Formula; Space group; Functional; Result
Ge4Se3S; P-1; the study of doping limits (r2SCAN+rVV10, against HSE06's band edges); "n-type Fermi-level pinning position below the conduction band edge 0.57 eV; p-type doping limit above the VBM -0.31 eV"
BaZnGeSe₄; Ama2; the study of doping limits (r2SCAN, against HSE06's band edges); "n-type Fermi-level pinning position below the conduction band edge 0.24 eV; p-type doping limit above the VBM 0.53 eV; larger of the doping-limit offsets EC − E_lim(n) and E_lim(p) − EV 0.53 eV"
LiHgI₃; Cmc2₁; the study of doping limits (r2SCAN+rVV10, against HSE06's band edges); "n-type Fermi-level pinning position below the conduction band edge 0.99 eV; p-type doping limit above the VBM 0.58 eV"
wurtzite CdTe; P6₃mc; the study of doping limits (r2SCAN+rVV10, against HSE06's band edges); "n-type Fermi-level pinning position below the conduction band edge -0.24 eV; p-type doping limit above the VBM -0.37 eV; larger of the doping-limit offsets EC − E_lim(n) and E_lim(p) − EV -0.24 eV"
HfGe₂O₆; Pbcn; the study of doping limits (r2SCAN, against HSE06's band edges); n-type Fermi-level pinning position below the conduction band edge 0.22 eV
Al₂SiSe; I4̄2d; the study of doping limits (r2SCAN, against HSE06's band edges); "n-type Fermi-level pinning position below the conduction band edge -0.09 eV; p-type doping limit above the VBM 0.62 eV; larger of the doping-limit offsets EC − E_lim(n) and E_lim(p) − EV 0.62 eV"
Ag₂GeSe₂S; Cmc2₁; the study of doping limits (r2SCAN+rVV10, against HSE06's band edges); "n-type Fermi-level pinning position below the conduction band edge 0.181 eV; p-type doping limit above the VBM -0.22 eV"
PoO₂; Pbca; the study of doping limits (r2SCAN, against HSE06's band edges); "n-type Fermi-level pinning position below the conduction band edge 0.70 eV; p-type doping limit above the VBM 1.11 eV"
CdGa2SnAs4; I-42m; the study of doping limits (r2SCAN+rVV10, against HSE06's band edges); "n-type Fermi-level pinning position below the conduction band edge -0.18 eV; p-type doping limit above the VBM 0.15 eV; larger of the doping-limit offsets EC − E_lim(n) and E_lim(p) − EV 0.15 eV"
InO; I4/mmm; the study of doping limits (r2SCAN, against HSE06's band edges); "n-type Fermi-level pinning position below the conduction band edge -1.48 eV; p-type doping limit above the VBM 0.68 eV; doping limit (lesser of n-type and p-type) -1.48 eV"
Er₂GeO₅; C2/c; the study of doping limits (r2SCAN, against HSE06's band edges); "n-type Fermi-level pinning position below the conduction band edge 0.87 eV; p-type doping limit above the VBM 1.12 eV"
Tb3GaO6; Cmc21; the study of doping limits (r2SCAN, against HSE06's band edges); "n-type Fermi-level pinning position below the conduction band edge 0.76 eV; p-type doping limit above the VBM 0.89 eV"
AgHg₂GaS₄; I4̄2m; the study of doping limits (r2SCAN, against HSE06's band edges); "n-type Fermi-level pinning position below the conduction band edge -0.188 eV; p-type doping limit above the VBM 0.54 eV"
Ca₃Ti₂O₇; Cmc2₁; the study of doping limits (r2SCAN+rVV10, against HSE06's band edges); "n-type Fermi-level pinning position below the conduction band edge -0.94 eV; p-type doping limit above the VBM 1.37 eV"
CuMg₂AlTe₄; Pmn2₁; the study of doping limits (r2SCAN+rVV10, against HSE06's band edges); "n-type Fermi-level pinning position below the conduction band edge 1.301 eV; p-type doping limit above the VBM 0.56 eV"
Li2TiN2; P-3m1; the study of doping limits (r2SCAN, against HSE06's band edges); "n-type Fermi-level pinning position below the conduction band edge 0.38 eV; p-type doping limit above the VBM 0.74 eV; doping limit (lesser of n-type and p-type) 0.38 eV"
CuAuGa2Te2Se2; C2; the study of doping limits (r2SCAN+rVV10, against HSE06's band edges); "n-type Fermi-level pinning position below the conduction band edge 0.74 eV; p-type doping limit above the VBM 0.00 eV"
CdGa₄As₄S; R3m; the study of doping limits (r2SCAN, against HSE06's band edges); "n-type Fermi-level pinning position below the conduction band edge -0.18 eV; p-type doping limit above the VBM -0.22 eV; doping limit (lesser of n-type and p-type) -0.22 eV"
TiSnO₄; Cmmm; the study of doping limits (r2SCAN, against HSE06's band edges); "n-type Fermi-level pinning position below the conduction band edge -0.31 eV; p-type doping limit above the VBM 1.10 eV; doping limit (lesser of n-type and p-type) -0.31 eV"
CsBi₂CuS₄; Cmc2₁; the study of doping limits (r2SCAN+rVV10, against HSE06's band edges); "n-type Fermi-level pinning position below the conduction band edge 0.27 eV; p-type doping limit above the VBM 0.16 eV; larger of the doping-limit offsets EC − E_lim(n) and E_lim(p) − EV 0.27 eV"
breyite (CaSiO₃); -; the study of doping limits (r2SCAN, against HSE06's band edges); "n-type Fermi-level pinning position below the conduction band edge 1.00 eV; p-type doping limit above the VBM 0.89 eV"
Al₂SnTe; I4̄2d; the study of doping limits (r2SCAN, against HSE06's band edges); "n-type Fermi-level pinning position below the conduction band edge 0.40 eV; p-type doping limit above the VBM 0.26 eV; doping limit (lesser of n-type and p-type) 0.26 eV"
Cu2Al2TeSe3; C2; the study of doping limits (r2SCAN, against HSE06's band edges); "n-type Fermi-level pinning position below the conduction band edge 1.04 eV; p-type doping limit above the VBM 0.02 eV"
zincblende AlSb; -; the study of doping limits (r2SCAN, against HSE06's band edges); "n-type Fermi-level pinning position below the conduction band edge -0.04 eV; p-type doping limit above the VBM -0.58 eV"
Nd₂PdO₄; Cmce; the study of doping limits (r2SCAN, against HSE06's band edges); "n-type Fermi-level pinning position below the conduction band edge -0.43 eV; p-type doping limit above the VBM 0.65 eV"
antifluorite Be₂C; -; the study of doping limits (r2SCAN, against HSE06's band edges); "n-type Fermi-level pinning position below the conduction band edge 0.36 eV; p-type doping limit above the VBM -0.74 eV"
In₂Te₃; Imm2; the study of doping limits (r2SCAN+rVV10, against HSE06's band edges); "n-type Fermi-level pinning position below the conduction band edge -0.06 eV; p-type doping limit above the VBM -0.24 eV"
Na2Zn2S3; P21/c; the study of doping limits (r2SCAN, against HSE06's band edges); n-type Fermi-level pinning position below the conduction band edge 0.96 eV
Zn₂SnSiP₄; I4̄; the study of doping limits (r2SCAN+rVV10, against HSE06's band edges); "n-type Fermi-level pinning position below the conduction band edge 0.36 eV; p-type doping limit above the VBM 0.05 eV"
Sn3GeO8; Immm; the study of doping limits (r2SCAN, against HSE06's band edges); "n-type Fermi-level pinning position below the conduction band edge -2.13 eV; p-type doping limit above the VBM 0.79 eV; doping limit (lesser of n-type and p-type) -2.13 eV"
GaAlN₂; P3m1; the study of doping limits (r2SCAN, against HSE06's band edges); "n-type Fermi-level pinning position below the conduction band edge -0.45 eV; p-type doping limit above the VBM 0.31 eV; larger of the doping-limit offsets EC − E_lim(n) and E_lim(p) − EV 0.31 eV"
Ba2InO3Br; P4/nmm; the study of doping limits (r2SCAN, against HSE06's band edges); "n-type Fermi-level pinning position below the conduction band edge 0.30 eV; p-type doping limit above the VBM 0.79 eV"